DFT results

InGaZnO4 [P2/m], Ga on Zn's site next to Zn on Ga's site, Ga and Zn ordered in rows, charge 0, atom: Zn with 5 O at 1.97 to 2.44 Å, part of the defect; PBEsol ΔSCF on r2SCAN geometries (remark: such values missed their lab check, which had only other elements); Zn 2p binding energy shift with respect to the pristine bulk: -0.05 eV
HfCp(NMe2)3 adsorbed on bare α-quartz SiO2(0001), closed by siloxane bridges, molecular adsorbate, areal density 0.70 nm⁻²; r2SCAN+rVV10 (remark: not checked against measurements); binding energy to the surface (negative if bound): -0.64 eV
aminated m-HfO2(001) with 3.8 bridging NH2/nm² and 3.8 bridging OH/nm², reaction NH2* + aniline → NHPh* + NH3, in-plane cell area 1.06 nm², pressure of the gas 10 Pa; transition-state theory on optB88-vdW//r2SCAN+rVV10 (remark: r2SCAN+rVV10 missed its lab check on sticking probabilities; the slab has a lower form); Arrhenius activation energy of the reaction from the adsorbed state at 250 °C: 0.76 eV; common logarithm of the forward reaction rate coefficient (per second, from the adsorbed state) at 250 °C: 5.6; decadic logarithm of the reverse reaction rate constant, k in s⁻¹, at 250 °C: 12.3; log10 of the reaction probability at 250 °C: -3.9
gaseous MoCpH2⁻, quintet, anion of: (cyclopentadienyl)dihydridomolybdenum; r2SCAN-D4//ωB97X-D3(BJ); ΔE_elec(triplet − quintet): 0.26 eV
pristine Mo(110), reaction Mo(CO)6 → Mo(CO)5* + CO* at a full inhibitor layer of butanal (bound by butanal → C4H7O* + ½ H2; 5.9 per nm²), in-plane cell area 1.54 nm², pressure of the gas 10 Pa; transition-state theory on rev-vdW-DF2//r2SCAN+rVV10 (remark: not checked against measurements; from a constrained structure, not a true saddle; with estimated vibrations); common logarithm of the forward reaction rate coefficient (per second, from the adsorbed state) at 250 °C: -38.3
elemental silicon (Si), Sb(Si)-Si(i), charge 0, spin 1/2, about Cs symmetry, nucleus: Si with 3 Si at 2.30 to 2.34 Å and 1 Sb at 2.45 Å, part of the defect, 2.45 Å from the atom with the most spin; DFT-HSE06 (remark: the isotropic part lacks core polarization); ²⁹Si Fermi contact term: 8.45 MHz; b(²⁹Si) (A∥ = a + 2b): -1.07 MHz
surface reaction Ru(CH2CHCHCH2)(ads) + O(ads) → Ru(CH2CHCHCH)(ads) + OH(ads) on Ru(10-11); harmonic transition-state theory on r2SCAN+rVV10//rev-vdW-DF2 (remark: the same calculation in rev-vdW-DF2 missed its lab check on barriers); log10 of the forward rate constant in site⁻¹ s⁻¹ at 200 °C and unit coverages: -0.8; log10 of the forward rate constant in site⁻¹ s⁻¹ at 300 °C and unit coverages: 1.6; log10 of the forward rate constant in site⁻¹ s⁻¹ at 400 °C and unit coverages: 3.3; log10 of the reverse rate constant in s⁻¹ at 300 °C, per site at unit coverages: 2.4